Calculated properties

We ran r²SCAN on kesterite CZGeS and found that its C16 is -0.5 GPa.